With ωB97X-D3(BJ), we obtain for the transition state for the gas-phase protolysis reaction Ti(NH2)I3 + NH3 → Ti(NH2)2I2 + HI (singlet path) a length of the developing hydrogen–iodine bond of 1.76 Å and a Mayer bond order of the forming H-I bond of 0.75.